Calculated properties

With r²SCAN+rVV10, we obtain for KCdSbSe3 (P2_1/m, no. 11) a mean Bader charge on potassium atoms of 0.82 e, a mean Bader charge on cadmium atoms of 0.72 e, a mean Bader charge on antimony atoms of 1.04 e and a mean Bader charge on selenium atoms of -0.86 e.

With r²SCAN, we obtain for Mg2Zn5 (Ibam, no. 72) a Zn 3d partial density of states at the Fermi level per eV per Zn atom of 0.005.

Calculations on TlBiCo2Cl8 (R-3) with HSE yield a calculated band-gap energy of 4.0 eV.

With r²SCAN, we obtain for Ag6GaSn (P4/mmm, no. 123) an atomic volume of 18 Å³ per atom.

Calculations on CaCoGa (P4/nmm, no. 129) with r²SCAN yield an EFG asymmetry (Ga) of 0.00, a magnitude of CQ(Ga) of 11.3 MHz and a position of the highest-frequency peak in the gallium NQR spectrum of 5.66 MHz.

Calculations on Hg2GeO4 (Fddd, no. 70) with r²SCAN shifted to the HSE06 gap yield a refractive index na at 589 nm of 2.09, a refractive index for 589 nm light polarised parallel to the b-axis of 2.10 and a c-axis refractive index at 589 nm of 2.27.

With r²SCAN+SOC, we obtain for La2LuSbO7 (Imma) a spin splitting of the valence band of 0.00 meV, a spin-splitting coefficient αVB of 0.00 eV Å, an energy separation of the spin-split conduction bands of 0.00 meV and a conduction-band spin-splitting constant α of 0.00 eV Å.

Calculations on Ta3TeBr7 (Cm, no. 8) with r²SCAN+rVV10 shifted to the HSE06 gap yield a n at 589 nm along the indicatrix axis 63° from the crystallographic c axis of 2.45, a refractive index for 589 nm light polarised parallel to the b-axis of 2.48 and an index of refraction at 22° to the a-axis for a wavelength of 589 nm of 2.50.